## NiAs-type PtSn (P63/mmc), -1.5% biaxial strain in the (0001) plane
DFT (r2SCAN) results
electronic density of states near the Fermi level (within about 0.2 eV): 0.345 states/eV per atom
average band velocity magnitude at EF: 10.15 10⁵ m/s
strain energy per atom: 8.100 meV per atom
direction-averaged in-plane stress σip (positive for tension): -4.268 GPa